First-principles data

When InGaZnO4 (R3m) with Ge on 11.1% of the Zn sites (1.4×10²¹ cm⁻³) (crystal with Ga and Zn in separate layers, periodic array of neutral dopants, at the undoped r2SCAN lattice, no spin-orbit coupling) is calculated with DFT-r2SCAN (remark: the same calculation in HSE06 missed its lab check), the calculated band gap change of the undoped host at the same electron concentration in a jellium background is -0.001 eV, the blue shift of the absorption edge of the undoped host at the same electron concentration in jellium is 1.893 eV, the optical effective mass m*_opt of the dopant-free host with as many extra electrons and a uniform neutralizing background is 0.633 mₑ and the unscreened plasma frequency of the undoped host with the same number of electrons in a jellium background is 2.44 eV.
We ran TASK on r2SCAN geometries on Sb-doped Si3Ge (P-4m2, 3.12% of Ge sites substituted, 3.8×10²⁰ cm⁻³) (ordered alloy, periodic dopants in charge state q = 0, undoped lattice parameters from r2SCAN, w/o SOC) (remark: the same calculation in HSE06 missed its lab check) and found that its calculated band gap change of the undoped host at the same electron concentration in a jellium background is -0.014 eV.
We ran TASK on r2SCAN geometries on heavily doped GaAs (F-43m) with 3.7% substitution of Ga by Mg ([Mg] = 8.1×10²⁰ cm⁻³) (non-SOC calculation, ordered array of neutral impurities, host at its undoped r2SCAN lattice constants) (remark: the same calculation in HSE06 missed its lab check) and found that its calculated Δ(EC − EV) of the pristine host with the same density p of jellium-compensated holes is 0.009 eV, its optical bandgap increase of the undoped host with as many holes in a homogeneous neutralizing background is 0.473 eV, its optical effective mass m*_opt of the dopant-free host with as many holes and a uniform neutralizing background is 0.406 mₑ and its unscreened plasmon energy of the undoped host at matched hole density in a homogeneous neutralizing background is 1.66 eV.
When 4.5×10²⁰ cm⁻³ Bi-doped SiC (polytype 3C, F-43m, C-site dopant fraction 0.926%) (non-SOC calculation, ordered array of neutral impurities, host at its undoped r2SCAN lattice constants) is calculated with DFT-r2SCAN (remark: the same calculation in HSE06 missed its lab check), the calculated band gap change of the undoped host at the same electron concentration in a jellium background is -0.004 eV, the optical effective mass m*_opt of the dopant-free host with as many extra electrons and a uniform neutralizing background is 0.326 mₑ and the unscreened plasma frequency of the undoped host with the same number of electrons in a jellium background is 1.38 eV.
When Sb-doped Si3Ge (P-4m2, 6.25% of Ge sites substituted, 7.5×10²⁰ cm⁻³) (ordered alloy, periodic dopants in charge state q = 0, undoped lattice parameters from r2SCAN, w/o SOC) is calculated with HSE06 on r2SCAN geometries (remark: this method missed its lab check), the calculated band gap change of the undoped host at the same electron concentration in a jellium background is -0.038 eV.
When MoSe2 (2H polytype, P63/mmc) containing 3.2×10²⁰ Ta atoms per cm³ on 2% of its Mo lattice sites (neutral dopants periodically arranged in the layered bulk, cell fixed to the undoped r2SCAN+rVV10 one, spin-orbit interaction omitted) is calculated with LAK on r2SCAN+rVV10 geometries (remark: the same calculation in HSE06 missed its lab check), the calculated Δ(EC − EV) of the pristine host with the same density p of jellium-compensated holes is 0.001 eV, the optical effective mass m*_opt of the dopant-free host with as many holes and a uniform neutralizing background is 0.945 mₑ and the unscreened plasmon energy of the undoped host at matched hole density in a homogeneous neutralizing background is 0.686 eV.
When 2H-phase MoS2 (P63/mmc) with 6.25% substitution of As for S (dopant density 2.3×10²¹ cm⁻³) (neutral dopants periodically arranged in the layered bulk, cell fixed to the undoped r2SCAN+rVV10 one, spin-orbit interaction omitted) is calculated with LAK on r2SCAN+rVV10 geometries (remark: the same calculation in HSE06 missed its lab check), the calculated Δ(EC − EV) of the pristine host with the same density p of jellium-compensated holes is 0.011 eV, the optical effective mass m*_opt of the dopant-free host with as many holes and a uniform neutralizing background is 0.978 mₑ and the unscreened plasmon energy of the undoped host at matched hole density in a homogeneous neutralizing background is 1.80 eV.
When germanium (space group Fd-3m) substitutionally doped with bismuth to 8.1×10²⁰ atoms/cm³ (1.85 atomic percent) (neutral dopants in a periodic supercell, undoped r2SCAN lattice parameters, without SOC, CBM taken at L) is calculated with HSE06 on r2SCAN geometries (remark: this method missed its lab check; the band edge that is followed isn't the host's outermost in this method), the calculated band gap change of the undoped host at the same electron concentration in a jellium background is -0.035 eV.
We ran TASK on r2SCAN geometries on Mg-substituted GaN (P63mc, Ga-site dopant fraction 2.78%, dopant concentration 1.2×10²¹ cm⁻³) (non-SOC calculation, ordered array of neutral impurities, host at its undoped r2SCAN lattice constants) (remark: the same calculation in HSE06 missed its lab check) and found that its calculated Δ(EC − EV) of the pristine host with the same density p of jellium-compensated holes is 0.035 eV, its optical bandgap increase of the undoped host with as many holes in a homogeneous neutralizing background is 0.312 eV, its optical effective mass m*_opt of the dopant-free host with as many holes and a uniform neutralizing background is 1.40 mₑ and its unscreened plasmon energy of the undoped host at matched hole density in a homogeneous neutralizing background is 1.10 eV.
We ran DFT-r2SCAN on InGaZnO4 (R3m) with Ge on 11.1% of the In sites (1.4×10²¹ cm⁻³) (crystal with Ga and Zn in separate layers, periodic array of neutral dopants, at the undoped r2SCAN lattice, no spin-orbit coupling) (remark: the same calculation in HSE06 missed its lab check) and found that its calculated band gap change of the undoped host at the same electron concentration in a jellium background is -0.002 eV, its blue shift of the absorption edge of the undoped host at the same electron concentration in jellium is 1.355 eV, its optical effective mass m*_opt of the dopant-free host with as many extra electrons and a uniform neutralizing background is 0.465 mₑ and its unscreened plasma frequency of the undoped host with the same number of electrons in a jellium background is 2.01 eV.
When heavily doped SiGe (F-43m) with 3.7% substitution of Ge by B ([B] = 8.7×10²⁰ cm⁻³) (ordered alloy, periodic dopants in charge state q = 0, undoped lattice parameters from r2SCAN, w/o SOC) is calculated with HSE06 on r2SCAN geometries (remark: this method missed its lab check), the calculated Δ(EC − EV) of the pristine host with the same density p of jellium-compensated holes is -0.012 eV, the optical effective mass m*_opt of the dopant-free host with as many holes and a uniform neutralizing background is 0.326 mₑ and the unscreened plasmon energy of the undoped host at matched hole density in a homogeneous neutralizing background is 1.92 eV.
When In2O3 (cubic, Ia-3) with a substitutional Ti content of 9.5×10²⁰/cm³ (3.12% of In lattice sites) (ordered neutral dopants, site CN = 6 (O neighbors), undoped-host lattice (r2SCAN), site sym. 2, w/o SOC) is calculated with HSE06 on r2SCAN geometries (remark: this method missed its lab check; another form is close in energy, and other methods may prefer it), the calculated band gap change of the undoped host at the same electron concentration in a jellium background is -0.108 eV, the blue shift of the absorption edge of the undoped host at the same electron concentration in jellium is 1.134 eV, the optical effective mass m*_opt of the dopant-free host with as many extra electrons and a uniform neutralizing background is 0.368 mₑ and the unscreened plasma frequency of the undoped host with the same number of electrons in a jellium background is 1.89 eV.